DFT results

Q: What does r2SCAN give for Al4As2S3 (C2, no. 5)?
A: The volume is 23 Å³ per atom.